First-principles data

## tetragonal GaCoMo (110) (I4mm), thickness t = 13.7 Å
vdW-DF2 results
net magnetic moment μ: 0.12 μB per atom

## monoclinic Zn2MgRb2Se4 (010) (C2/m), thickness t = 6.0 Å
HSE results
ionization potential (IP): 4.15 eV

## Y2Rh3Si (R-3m), neutral B interstitial, 24-atom cell
HSE results
density of states within about 0.4 eV of the Fermi energy: 0.344 states/eV per atom

## InAg2Ca, thin film exposing the (10-10) face, around 8 Å in thickness, indices relative to the ordered structure's axes, outermost Ag exchanged for Cu
r²SCAN results
density of states within about 0.2 eV of the Fermi energy: 0.472 states/eV per atom

## tetragonal ZnCuTi6 (P4/mmm), neutral Ti vacancy (V_Ti) (next to 8 Ti and 4 Zn), cell size N_atoms = 32
HSE results
density of states within about 0.4 eV of the Fermi energy: 0.959 states/eV per atom

## rhombohedral Ca2NaKBr6 (R3)
PBEsol+D3 results
direction-averaged hole mass mh (harmonic mean): 0.856 m₀

## orthorhombic MoW2ZrS8 (Pmm2)
rSCAN results
remark: doubtful: it includes the strain energy of another functional's geometry
ΔEf: -1.02 eV per atom

## rhombohedral RuLiO3 (R-3c)
MACE-MPA-0 (machine-learned potential) results
volume: 10.1 Å³ per atom

## Chevrel-phase Mo3S4
r²SCAN results
calculated maximum gap around the Fermi energy: 0.487 eV
calculated E_LUMO − E_HOMO: 0.000 eV
observed: band gap = 0 eV (Mo6PbS8 type, a metal, no gap)

## orthorhombic CuZrLa (100) (Cmcm), thickness t = 10.1 Å
HSE results
remark: doubtful: it includes the strain energy of another functional's geometry
surface energy: 1.08 J m-2

## MgZrRhIn (F-43m), neutral Zr vacancy, 32-atom cell
HSE results
calculated maximum gap around the Fermi energy: 0.362 eV
calculated E_LUMO − E_HOMO: 0.000 eV

## tetragonal Zn2Au4FeMn (P4/mmm)
GGA-PBEsol results
net magnetic moment μ: 0.84 μB per atom